Compound & Symmetry & Case & Theory & Remark & Substitution energy [eV] \\
\hline
GaInNAs & Pmc2$_1$, no. 26 & O$_{N}$, site fraction 1/8 & MACE-MPA-0+D3(BJ) (machine-learned potential) & - & -2.5 \\
yttrium platinum silicide YPt$_2$Si & Pnma, no. 62 & Ge$_{Si}$, site fraction 1/8 & LDA & doubtful: it includes the strain energy of another functional's geometry & 0.6 \\
Pb$_7$S$_2$Se$_3$Te$_2$ & P$\bar{1}$, no. 2 & Sb$_{Se}$ (site 1 of 2), site fraction 1/6 & BLYP & doubtful: it includes the strain energy of another functional's geometry & 1.9 \\
silver technetium bromide Ag$_2$TcBr$_6$ & - & Mg$_{Ag}$ in a sheet, site fraction 1/8 & r2SCAN+D3(BJ) & - & -3.7 \\
B1 InAs & - & Se$_{As}$, site fraction 1/16 & r2SCAN & - & -1.2 \\
rubidium bromide RbBr$_4$ & P1, no. 1 & I$_{Br}$ (site 1 of 8), site fraction 1/24 & PET-OMat-S (machine-learned potential) & - & 0.3 \\
MoW$_2$Ge$_3$Si$_3$ & Fmm2, no. 42 & Ga$_{Si}$ (next to 1 Ge, 4 Mo, 4 Si and 1 W), site fraction 1/12 & r2SCAN+SOC & doubtful: it includes the strain energy of another functional's geometry & 0.4 \\
scandium carbide Sc$_5$C & R$\bar{3}$m, no. 166 & P$_{C}$, site fraction 1/4 & optB86b-vdW & doubtful: it includes the strain energy of another functional's geometry & -0.5 \\
antiperovskite ZnNi$_3$C & - & Cu$_{Zn}$, site fraction 1/8 & r2SCAN+SOC & - & 0.8 \\
BaCu$_2$Al$_3$ intermetallic & P6/mmm, no. 191 & Li$_{Cu}$, site fraction 1/12 & HSE06 & - & 0.1 \\
Pd$_2$Sn intermetallic & Pnma, no. 62 & Pb$_{Sn}$, site fraction 1/8 & r2SCAN & - & 0.8 \\
majindeite (Mo$_3$Mg$_2$O$_8$) & - & Ag$_{Mo}$, site fraction 1/6 & r2SCAN+D3(BJ)-ATM & doubtful: this method may have relaxed the cell to another structure than the given one & 5.3 \\
atokite (SnPd$_3$) & - & Rh$_{Pd}$, site fraction 1/24 & PET-OMAD-S (machine-learned potential) & - & 0.4 \\
sodium copper cadmium sulfide NaCuCdS$_2$ & P3m1, no. 156 & Al$_{Cd}$, site fraction 1/9 & MACE-MPA-0 (machine-learned potential) & - & -0.9 \\
magnesium scandium sulfide MgSc$_3$S & Pm$\bar{3}$m, no. 221 & Mn$_{Mg}$, site fraction 1/8 & r2SCAN & doubtful: it includes the strain energy of another functional's geometry & 0.8 \\
MoTaS$_3$Te & P2/m, no. 10 & W$_{Mo}$, site fraction 1/4 & rVV10 & - & 0.3 \\
tantalum tungsten oxide Ta$_3$WO$_6$ & R3, no. 146 & Nb$_{Ta}$ (site 3 of 3), site fraction 1/12 & LDA & doubtful: it includes the strain energy of another functional's geometry & 0.4 \\
VZn$_7$ intermetallic & Fm$\bar{3}$m, no. 225 & Hf$_{V}$, site fraction 1/4 & r2SCAN-L & doubtful: it includes the strain energy of another functional's geometry & -0.2 \\
silver copper indium telluride Ag$_3$CuIn$_4$Te$_8$ & P$\bar{4}$, no. 81 & Cd$_{In}$ (site 2 of 3), site fraction 1/8 & HSE06 & doubtful: it includes the strain energy of another functional's geometry & 0.7 \\
AgCu$_4$Al$_3$ intermetallic & Pmma, no. 51 & Pb$_{Ag}$, site fraction 1/4 & HSE06 & doubtful & 1.5 \\
silver mercury aluminum telluride AgHg$_2$AlTe$_4$ & I$\bar{4}$2m, no. 121 & Pt$_{Ag}$, site fraction 1/4 & r2SCAN & doubtful & 1.1 \\
magnesium silicide Mg$_2$Si & Pnma, no. 62 & Ga$_{Si}$, site fraction 1/16 & PBEsol & - & 0.2 \\
zirconium platinum selenide Zr$_2$Pt$_3$Se$_{10}$ & P$\bar{3}$m1, no. 164 & Sb$_{Se}$ (site 4 of 5), site fraction 1/30 & r2SCAN+D3(BJ) & - & 2.4 \\
Al6Ge5 & R-3c & Bi substituting for Al, 1 in 24 & r2SCAN+rVV10 & - & 1.7 \\
NiAs-type ScTe & P6$_3$/mmc, no. 194 & vanadium-for-Sc substitution, site fraction 1/24 & WC & doubtful: it includes the strain energy of another functional's geometry & 2.3 \\
ZnBr2 & I-42d & Ga substituting for Zn, 1 in 10 & PET-OMat-S+D3(BJ) (machine-learned potential) & - & 1.0 \\
Si$_{11}$C$_3$ & Cm, no. 8 & As$_{Si}$ (site 7 of 11), site fraction 1/33 & r2SCAN & - & 0.1 \\
AgBC$_4$N$_4$ & P$\bar{4}$3m, no. 215 & Ga$_{N}$, site fraction 1/16 & PBEsol & - & 4.2 \\
Ti4Al & C2/c & Tl substituting for Al, 1 in 6 & r2SCAN & - & 1.0 \\
La2STe2 & Cmc21 & Sb substituting for Te (10-fold site), 1 in 12 & r2SCAN+D3(BJ)-ATM & doubtful: it includes the strain energy of another functional's geometry & 2.1 \\
SrNi$_4$In$_2$ intermetallic & I4/mcm, no. 140 & Sn$_{In}$, site fraction 1/8 & PBEsol & - & -0.5 \\
yttrium oxide Y$_4$O & Pm$\bar{3}$m, no. 221 & Lu$_{Y}$ (12-fold site), site fraction 1/32 & r2SCAN & - & -0.1 \\